Calculated properties

crystal  symmetry  theory  nearest neighbours (Ag–Al) [Å]  nearest neighbours (Ca–Al) [Å]
Ca-Ag-Al compound Ca2AgAl3  No. 194  r²SCAN  2.81  3.27